Simulation summary

| formula | symmetry | theory | a-axis hole effective mass [mₑ] | hole eff. mass (b direction) [mₑ] |
|---|---|---|---|---|
| NaOs(PO$_4$)$_2$ | #12 | DFT (r2SCAN) | 1.9 | 2.1 |